Compound	Symmetry	Functional	Calculated minimum vertical band gap [eV]
PbZnO2	P4/nmm	PBE0	2.937